Simulation summary

With hybrid DFT (HSE06), we obtain for neutral Vac$_{O}$ (next to 1 Mn and 1 Ti) in Ba$_{3}$Ti$_{2}$MnO$_{9}$ (No. 164) (simulation box of 30 atoms) a calculated largest gap near E$_{F}$ of 2.728 eV, a calculated energy separation between the highest filled and lowest empty states of 2.728 eV, a net spin magnetization integrated over the cell of 8 μB and a largest local spin magnetic moment μ$_{spin}$ of 3.700 μB.

Calculations on Ge$_{Ga}$ in SrGa$_{2}$B$_{2}$O$_{7}$ (No. 155) (doped with 25% germanium) with DFT (PBEsol) yield a calculated largest gap near E$_{F}$ of 2.427 eV and a calculated energy separation between the highest filled and lowest empty states of 0.000 eV.

Calculations on Ta3N5 (Cmcm) with TASK yield a calculated largest gap near E$_{F}$ of 1.972 eV and a calculated energy separation between the highest filled and lowest empty states of 1.972 eV.

With hybrid DFT (HSE06), we obtain for Cr$_{Al}$ in 3R-CuAlO$_{2}$ (sublattice concentration 1/16) a calculated largest gap near E$_{F}$ of 3.480 eV, a calculated energy separation between the highest filled and lowest empty states of 3.480 eV, a net spin magnetization integrated over the cell of 3 μB and a largest local spin magnetic moment μ$_{spin}$ of 2.606 μB.

In experiments on undoped GeSe2 (amorphous), the optical gap is 2.2 eV (optical absorption). With TASK, we obtain for Bi$_{Se}$ in GeSe$_{2}$ (No. 122) (sublattice concentration 1/32) a calculated largest gap near E$_{F}$ of 1.633 eV and a calculated energy separation between the highest filled and lowest empty states of 1.633 eV.

Experiment gives undoped GaAs (F-43m) a band gap of 1.42 eV (300 K, bulk). Calculations on W$_{Ga}$ in SC16 GaAs (sublattice concentration 1/16) with r2SCAN50 (remark: doubtful: the moment doesn't fit the electron count, so bands are partly filled on this k-mesh) yield a calculated largest gap near E$_{F}$ of 1.025 eV, a calculated energy separation between the highest filled and lowest empty states of 0.000 eV, a net spin magnetization integrated over the cell of 2 μB and a largest local spin magnetic moment μ$_{spin}$ of 1.699 μB.

With optB88-vdW, we obtain for BS2 (P21/c) a calculated largest gap near E$_{F}$ of 2.212 eV and a calculated energy separation between the highest filled and lowest empty states of 2.212 eV.

Calculations on Cr substituting for Ni in BaNiO3 (P63mc) (1 in 6) with GW (G₀W₀@r2SCAN) (remark: doubtful) yield a calculated largest gap near E$_{F}$ of 1.708 eV.

With r2SCAN+D3(BJ)-ATM, we obtain for Sc$_{Ba}$ in K2NiF4-type Ba$_{2}$SnO$_{4}$ (sublattice concentration 1/10) a calculated largest gap near E$_{F}$ of 2.577 eV.

With r2SCAN+rVV10, we obtain for Cs$_{3}$ReO$_{4}$ (No. 44) a calculated largest gap near E$_{F}$ of 2.055 eV and a calculated energy separation between the highest filled and lowest empty states of 2.055 eV.

In experiments on undoped V2O5 (Pmmn), the band gap is 2.2 eV. With TASK, we obtain for Hf$_{V}$ in B-V$_{2}$O$_{5}$ (doped with 25% hafnium) a calculated largest gap near E$_{F}$ of 1.362 eV and a calculated energy separation between the highest filled and lowest empty states of 0.824 eV.

Calculations on Cs$_{3}$CoCl$_{5}$ (No. 140) with r2SCAN+rVV10 yield a calculated largest gap near E$_{F}$ of 2.188 eV and a calculated energy separation between the highest filled and lowest empty states of 2.188 eV.